[GGA-PBEsol] trigonal Sr3InGa3O6(AsO4)2 (space group P321): ΔE_f = -2.08 eV per atom
[r²SCAN] NaBeAs (space group P4/nmm): ΔE_f = -0.51 eV per atom
[r²SCAN] triclinic TlLa4AlTiTa4O20 (space group P-1): ΔE_f = -3.28 eV per atom
[r²SCAN] Li3Cd2SbO6 (space group Fddd): ΔE_f = -1.74 eV per atom
[r²SCAN] orthorhombic Zr3CoSi3 (space group Pnma): ΔE_f = -0.86 eV per atom
[r²SCAN] BaMg2Ga2N4 (space group P4/m): ΔE_f = -0.80 eV per atom
[r²SCAN] rhombohedral NdMo6Sb2Te6 (space group R-3): ΔE_f = -0.36 eV per atom
[r²SCAN] orthorhombic TiMoAl2Si2 (space group F222): ΔE_f = -0.39 eV per atom
[r²SCAN] rhombohedral NaY2Al7C7 (space group R3m): ΔE_f = -0.32 eV per atom
[r²SCAN] GeSi3O8 (space group P-4): ΔE_f = -2.68 eV per atom
[r²SCAN] CdZnSeS (space group P222): ΔE_f = -0.83 eV per atom
[r2SCAN+U] monoclinic Na2CuV2O8 (space group P21): ΔE_f = -1.82 eV per atom
[r2SCAN+rVV10] Ta13S27 (space group R3): ΔE_f = -1.13 eV per atom
[r2SCAN+rVV10] monoclinic Cs2SeS (space group P21/c): ΔE_f = -1.13 eV per atom
[r²SCAN] hexagonal ZrNb2N4 (space group P63/mmc): ΔE_f = -1.22 eV per atom
[r²SCAN] orthorhombic Mn2Pd3Pb (space group Pmmm): ΔE_f = -0.38 eV per atom